Simulation summary

When the etch step (*Ge)GeF3 + H2O(g) → *GeH + GeF3(OH)(g) (H2O breaking the last Ge-Ge back bond; once the site has reacted with 2 F2) on F-covered Ge(111) with one adatom bound to each topmost Ge (periodic slab with a lateral area of 1.25 nm²) is calculated with HSE06-D3(BJ)//r2SCAN+rVV10 (remark: an adsorbed atom starts beneath the surface; its k-points omit Γ, so the gap may be too wide), the calculated HOMO–LUMO gap of the thin slab before the step, including surface states is 1.85 eV, the highest occupied level of the slab relative to the vacuum level before reaction is -7.97 eV and the E$_{LUMO}$ − E$_{vac}$ of the slab before reaction is -6.12 eV.
We ran r2SCAN+rVV10 on the etch step F2(g) → F (on the site's neighbour Si) + F (on the site's own Si), with the surface's Si-Si parted (the first reaction of F2 near the Si-Si back bond of (*Si)(*SiF)2SiF) on F-covered Si(110) with one adatom bound to each topmost Si (periodic slab with a lateral area of 1.25 nm²) (remark: its k-points omit Γ, so the gap may be too wide) and found that its calculated HOMO–LUMO gap of the thin slab before the step, including surface states is 2.00 eV, its calculated band gap of the thin slab at the transition state, including surface states is 0.70 eV and its calculated electronic band gap of the product-adsorbed thin slab, with surface states included is 2.02 eV.